Calculated properties

DFT-r2SCAN run on (101)-oriented Zr₄TiZn surface in No. 123, film thickness 6.0 Å finished: work function φ = 3.42 eV
DFT-r2SCAN run on tetragonal silver thiogallate, Pt on the Ag site (PtAg), 12.5% Pt-doped finished: lattice parameter along the a axis = 5.751 Å, c-axis length = 10.27 Å, mean distance between the dopant and its 4 nearest neighbours = 2.411 Å, atomic volume change ΔΩ/Ω0 = -1.187 %
r2SCAN+SOC run on Sr₉In₃O₂ in No. 147 finished: DOS near EF (about ±0.4 eV) = 0.768 states/eV per atom
MACE-MPA-0 (machine-learned potential) run on Pt₂Ag₃ in No. 10, neutral missing Ag atom (VAg) (site 3 of 3), 30-atom simulation cell, Pt-rich chemical potentials finished: formation energy = 0.92 eV